Crystal & Space group & System & Functional & Remark & Result \\
\hline
TaNbP2 & P-6m2 & at 16 GPa & r2SCAN+rVV10 & - & lowest ω$_{opt}$(Γ) (< 0 if imaginary) 205.3 cm^-1 \\
4H-ZnS & P63mc & - & PBE & - & lowest ω$_{opt}$(Γ) (< 0 if imaginary) 55.60 cm^-1 \\
D03-ordered AlFe$_{3}$ & - & under 5 GPa & MEAM (force field) & - & lowest ω$_{opt}$(Γ) (< 0 if imaginary) 244.2 cm^-1 \\
CdZnSSe & P3m1 & - & r²SCAN & - & lowest ω$_{opt}$(Γ) (< 0 if imaginary) 48.02 cm^-1 \\
Zr3GeO8 & P-43m & - & MACE-MPA-0 (machine-learned potential) & - & lowest ω$_{opt}$(Γ) (< 0 if imaginary) 120.0 cm^-1 \\
tetragonal Cd$_{4}$YAsO$_{4}$ & P4/mmm, #123 & - & SevenNet-l3i5 (machine-learned potential) & - & lowest ω$_{opt}$(Γ) (< 0 if imaginary) 49.66 cm^-1 \\
tetragonal LaOCl & P4/nmm, #129 & - & PBE & - & lowest ω$_{opt}$(Γ) (< 0 if imaginary) 100.6 cm^-1; ⟨ε$_{∞}$⟩ 4.296; long-wavelength refractive index n$_{∞}$ averaged over polarisation directions 2.073; Δn (n$_{e}$ − n$_{o}$) -0.062 \\
trigonal Hg$_{6}$S$_{5}$Te & P3m1, #156 & - & Stillinger-Weber (force field) & - & lowest ω$_{opt}$(Γ) (< 0 if imaginary) 23.63 cm^-1 \\
rhombohedral ZrSrO$_{3}$ & R3m, #160 & - & PBE & doubtful & lowest ω$_{opt}$(Γ) (< 0 if imaginary) 11.11 cm^-1 \\
trigonal ordered CdSe$_{0.5}$Te$_{0.5}$ & P3m1, #156 & +2.25% isotropic strain within the (0001) plane & PBE & - & lowest ω$_{opt}$(Γ) (< 0 if imaginary) 31.56 cm^-1 \\
cubic HfSiO$_{4}$ & F$\bar{4}$3m, #216 & - & PBE & - & lowest ω$_{opt}$(Γ) (< 0 if imaginary) 16.11 cm^-1 \\
rhombohedral SbAlSe$_{2}$Te & R3m, #160 & - & SevenNet-l3i5+D3(BJ) (machine-learned potential) & - & lowest ω$_{opt}$(Γ) (< 0 if imaginary) 50.71 cm^-1 \\
orthorhombic GaIn$_{2}$Sb$_{3}$ & Imm2, #44 & - & PET-OMAD-S+D3(BJ) (machine-learned potential) & - & lowest ω$_{opt}$(Γ) (< 0 if imaginary) 36.77 cm^-1 \\
Pb2SbVO6 & Pmm2 & - & SevenNet-0 (machine-learned potential) & - & lowest ω$_{opt}$(Γ) (< 0 if imaginary) -32.57 cm^-1 \\
monoclinic ZrSi$_{3}$C$_{2}$Ge$_{2}$ & Pm, #6 & - & PET-OMat-S (machine-learned potential) & - & lowest ω$_{opt}$(Γ) (< 0 if imaginary) 59.28 cm^-1 \\
InGaSSe & - & sheet & PBE+D3(BJ) & - & lowest ω$_{opt}$(Γ) (< 0 if imaginary) 48.84 cm^-1 \\
orthorhombic InGaAsSb & Pmm2, #25 & - & PBE & - & lowest ω$_{opt}$(Γ) (< 0 if imaginary) 48.96 cm^-1 \\
CaCu2Si2 & I4/mmm & at 8 GPa & LDA & - & lowest ω$_{opt}$(Γ) (< 0 if imaginary) 119.6 cm^-1 \\
ScZnInO4 & R3m & -0.8% uniaxial strain along [11-20] & PBEsol & - & lowest ω$_{opt}$(Γ) (< 0 if imaginary) 79.46 cm^-1 \\
hexagonal Co$_{6}$WTa & P$\bar{6}$m2, #187 & - & MACE-MPA-0 (machine-learned potential) & - & lowest ω$_{opt}$(Γ) (< 0 if imaginary) 94.15 cm^-1 \\
orthorhombic Ga$_{2}$BAs$_{3}$ & Imm2, #44 & -3% isotropic strain within the (010) plane & MACE-MPA-0 (machine-learned potential) & - & lowest ω$_{opt}$(Γ) (< 0 if imaginary) 77.99 cm^-1 \\
LuScN2 & C2/m & - & PET-OMAD-S (machine-learned potential) & - & lowest ω$_{opt}$(Γ) (< 0 if imaginary) 125.1 cm^-1 \\
trigonal EuBaSi$_{4}$ & P$\bar{3}$m1, #164 & - & PBE & - & lowest ω$_{opt}$(Γ) (< 0 if imaginary) 74.39 cm^-1 \\
rhombohedral AlGa$_{7}$N$_{2}$As$_{6}$ & R3, #146 & - & GFN1-xTB (tight binding) & - & lowest ω$_{opt}$(Γ) (< 0 if imaginary) 62.02 cm^-1 \\